Simulation summary

According to r²SCAN, an O vacancy near the interface of amorphous HfO2 on amorphous SiO2 (model 2) (1.2 Å into the amorphous SiO2 from interface 1, total charge 0, reaction: Si-Si + HF → Si-F + H-Si) (remark: one path at one site in one model; an end point may not be fully relaxed; may include a change elsewhere in the stack; the products have a lower arrangement; not checked against measurements) has a final-state energy relative to the isolated neutral site and gas-phase HF of -0.81 eV.
According to r²SCAN, a regular Si-O bond near the interface of amorphous SiO2 on β-Ga2O3(-201) (1.7 Å into the amorphous SiO2 from interface 1, total charge 0, reaction: Si-O + HF → Si-F + H-O) (remark: one path at one site in one model; the bonds that change differ from those named; an end point may not be fully relaxed; not checked against measurements) has a final-state energy relative to the isolated neutral site and gas-phase HF of -1.14 eV.